Calculated properties

* SnSi3CGe3 [Pm], +1% biaxial strain in the (001) plane: r2SCAN density of states within about 0.2 eV of the Fermi level 0.115 states/eV per atom, energy relative to the unstrained cell 2.047 meV/atom, mean in-plane stress, positive in tension 1.711 GPa
* TaNb3C2N2 [Cm, #8], -2% strain applied along the [010] axis: LDA density of states within about 0.2 eV of the Fermi level 0.421 states/eV per atom, energy relative to the unstrained cell 2.357 meV/atom, uniaxial stress, positive in tension -2.897 GPa
* TiNbSi4 [F222, #22], under biaxial strain of +1.5% in the (100) plane: revPBE density of states within about 0.2 eV of the Fermi level 0.279 states/eV per atom
* AlB2-type HfB2: PBEsol density of states within about 0.2 eV of the Fermi level 0.093 states/eV per atom
* Na3Ag2 [P4/mmm], +3% shear strain between [100] and [001]: PBEsol density of states within about 0.2 eV of the Fermi level 0.283 states/eV per atom, energy relative to the unstrained cell 0.787 meV/atom, shear stress 0.344 GPa
* GaAlNAs [P3m1, #156]: PBE density of states within about 0.2 eV of the Fermi level 0.105 states/eV per atom
* Al2Ti [Fm-3m, #225]: PBE density of states within about 0.2 eV of the Fermi level 0.660 states/eV per atom, mean Fermi velocity 4.116 10⁵ m/s, shear modulus (Hill average) 7.11 GPa, Young's modulus (Hill average) 20.64 GPa, elastic constant C11 81.38 GPa, elastic constant C12 66.17 GPa
* PtNi4 [R-3m, #166], under biaxial strain of -2% in the (0001) plane: rVV10 density of states within about 0.2 eV of the Fermi level 1.591 states/eV per atom, spin polarisation near the Fermi level -76.35 %, largest spin moment on one atom 0.726 μB
* V3Pt [Pm-3n], on the lattice of Ti3Pt: PBE density of states within about 0.2 eV of the Fermi level 1.615 states/eV per atom, largest spin moment on one atom 0.000 μB
* BiSbO4 [P-4m2, #115]: optB88-vdW (remark: doubtful) density of states within about 0.2 eV of the Fermi level 0.382 states/eV per atom
* L12 TaRh3 [Pm-3m]: r2SCAN density of states within about 0.2 eV of the Fermi level 0.492 states/eV per atom, mean Fermi velocity 5.594 10⁵ m/s, shear modulus (Hill average) 164.2 GPa, Young's modulus (Hill average) 413.5 GPa, elastic constant C11 446.1 GPa, elastic constant C12 206.6 GPa
* CaF2-type NiSi2, -3% strain applied along the [001] axis: revPBE density of states within about 0.2 eV of the Fermi level 0.303 states/eV per atom, mean Fermi velocity 6.865 10⁵ m/s, energy relative to the unstrained cell 3.030 meV/atom, uniaxial stress, positive in tension -2.095 GPa
* α-MoB2: PW91 density of states within about 0.2 eV of the Fermi level 0.492 states/eV per atom, mean Fermi velocity 6.479 10⁵ m/s
* VHf2S3Se3 [P3m1, #156]: PBEsol (remark: doubtful) density of states within about 0.2 eV of the Fermi level 0.228 states/eV per atom, spin polarisation near the Fermi level 60.99 %
* Ti5C2N3 [R-3m, #166]: PBEsol density of states within about 0.2 eV of the Fermi level 0.324 states/eV per atom
* MgCd2 [C2/m], +2% biaxial strain in the (001) plane, other dimensions held: r2SCAN density of states within about 0.2 eV of the Fermi level 0.277 states/eV per atom